Simulation summary

* hexagonal MnPtAl (11-20) (P63/mmc), 8.6 Å thick film: PBEsol magnetization M 1.19 μB per atom
* orthorhombic cobalt monosilicide (100) (Pnma), 5.3 Å thick film: rMS-RPBEl magnetization M 0.52 μB per atom